an antiparallel bilayer of MoGe2N4 sliding from AbBcBbA BaAcAaB to AbBcBbA CbBaBbC stacking, sites lettered from the bottom, anions in capitals by rev-vdW-DF2 (remark: not checked against measurements; this method probably binds layers somewhat too strongly) => interlayer binding energy (in AbBcBbA BaAcAaB stacking) 23.31 meV/Å², sliding barrier (out of AbBcBbA BaAcAaB stacking) 40.28 meV per unit cell, sliding barrier per area (out of AbBcBbA BaAcAaB stacking) 5.133 meV/Å², sliding barrier (out of AbBcBbA CbBaBbC stacking) 1.36 meV per unit cell
HfSe2-supported SnSSe layer (Se-Sn-S bottom to top) under the AbC AbC → AbC BcA sliding transition, stacking order: bottom → top, anions: uppercase, in-plane lattices: strained to match by r2SCAN+rVV10 (remark: not checked against measurements) => AbC AbC-stacked interlayer binding energy 16.86 meV/Å², energy barrier for sliding out of AbC AbC stacking 20.43 meV per unit cell, ΔEb/A for sliding out of AbC AbC stacking 1.685 meV/Å², barrier to interlayer sliding from the AbC BcA stacking order 8.53 meV per unit cell, maximum interlayer shear stress for sliding out of AbC AbC stacking 349 MPa
a stack of WS2, MoS2 and WS2 (bottom to top) in AbA BaB AbA stacking, sites lettered from the bottom, anions in capitals, strained to a common lattice by rev-vdW-DF2 (remark: not checked against measurements; this method probably binds layers somewhat too strongly) => layer-layer binding energy per vdW interface 22.80 meV/Å²
bilayer of GaSe-type GaInTe2 (Te-In-Ga-Te from the bottom) on GaSe-type GaInTe2 (Te-Ga-In-Te from the bottom) sliding from AbbA BccB to AbbA CaaC stacking, anion positions in capital letters, lowest atomic plane first by optB86b-vdW (remark: not checked against measurements; sensitive to the choice of valence shells) => Eb 18.60 meV/Å², interlayer slip barrier 21.63 meV per unit cell, sliding energy barrier per unit area 1.421 meV/Å², peak interlayer shear stress τ_max 300 MPa